First-principles data

Crystal  Space group  Case  Functional  Remark  Result
Cu2HgSiTeS3  Cm  S vacancy, site 2a at 0.89 0 0.73, in the growth that favours it most  r2SCAN with HSE06 band edges  -  E_form at the VBM (q = 0) 0.60 eV; E_form at the VBM (q = -1) 1.82 eV; E_form at the VBM (q = -2) 3.25 eV
As2BaO8V  P2_1/c  (110) face, terminated by Ba over O  r2SCAN+U  -  outward displacement of the outermost Ba atoms relative to the slab centre -0.70 Å
B2CoMg2Rh5  P4/mbm  Al at infinite dilution  r²SCAN  it replaces Co  solution energy at the solubility limit -0.05 eV; volume change 0.6 Å³ per solute atom
Li2MnSiO4  Pmn21  (010) surface, ending in Li2O2 over MnSiO, from the bulk band edges  r2SCAN+U  -  conduction band minimum below the vacuum level 1.38 eV
F2Ge2O3  P-1  (01-1) face, terminated by F (out of OF2) over a half layer of Ge, OF (out of OF2) and O, from the bulk band edges  r²SCAN  -  VBM depth below vacuum 8.14 eV
rutile tin dioxide  P4_2/mnm  v_{Sn}–v_{O}  HSE  v_O–v_Sn can rearrange into a lower defect; v_Sn can rearrange into a lower defect  complex binding energy (> 0 is attractive) for (v_{O}–v_{Sn})^{-} from v_{O}^{2+} + v_{Sn}^{3-} 4.27 eV; complex binding energy (> 0 is attractive) for (v_{O}–v_{Sn})^{2-} from v_{O}^{+} + v_{Sn}^{3-} 4.75 eV
DySe2Tl  R-3m  v_{Se} defect  r2SCAN+rVV10 with HSE06 band edges  further charges may be stable  zero-phonon transition energy for electron capture by the q = +1 defect 0.88 eV; Franck–Condon shift for electron capture at charge +1 0.32 eV; average phonon energy for electron capture in charge state +1 9 meV; lower bound on the HR factor for electron capture at charge +1 34.2; classical ΔE_b for nonradiative electron capture at charge +1 0.25 eV; luminescence band maximum for radiative capture of an electron by the defect with charge +1 0.56 eV
Ca2RhCu3  R-3m  dilute Al solute  r²SCAN  it replaces Cu; with a chemical potential of -0.16 eV for the replaced atom  solution energy E_sol (elemental solute reference) -0.74 eV
cuprous oxide (Cu2O)  Pn-3m  Zn_{Cu}–Na_{Cu}  HSE  -  complex binding energy (> 0 is attractive) for (Na_{Cu}–Zn_{Cu})^{+} from Na_{Cu}^{0} + Zn_{Cu}^{+} 0.15 eV; complex binding energy (> 0 is attractive) for (Na_{Cu}–Zn_{Cu})^{0} from Na_{Cu}^{0} + Zn_{Cu}^{0} 0.15 eV; complex binding energy (> 0 is attractive) for (Na_{Cu}–Zn_{Cu})^{-} from Na_{Cu}^{0} + Zn_{Cu}^{-} 0.36 eV
GeSe0.875Te0.125  Pnma  random mixed crystal  r2SCAN+rVV10  -  E_f -0.18 eV atom⁻¹
HoPt2Si  Pnma  (101) face, terminated by Ho over Ho and Pt2Si  r²SCAN  -  isotropic part of the surface stress tensor (positive for tension) 0.7 N/m
CoPTa  Pnma  neutral v_{P} defect, phosphorus chemical potential at its upper limit  r²SCAN  -  ΔE_f without atomic relaxation 3.47 eV; variation of the total magnetic moment -3.5 μB